ZnSnO$_{3}$ (amorphous), reaction Zn-O + H2O → Zn-OH + H-O of one molecule with one Zn-O bond, for one 1.99 Å Zn–O linkage taken as typical, its attacked Zn having 4 bonds to O and its outgoing O bridging 4 Zn at 90°, 109° and 113° to the linkage | r2SCAN+rVV10 (remark: this method missed its lab check on reaction energies; a learned potential made the glass; other bonds change too; the search is unsure in glasses with a metal; the energy may include a settling of the glass; the search may have missed a lower form) | Gibbs energy of reaction Δ$_{r}$G (25 °C, all partial pressures 1 bar) 1.81 eV | Gibbs energy of reaction Δ$_{r}$G (400 °C, all partial pressures 1 bar) 2.43 eV | Gibbs energy of reaction Δ$_{r}$G (900 °C, all partial pressures 1 bar) 3.22 eV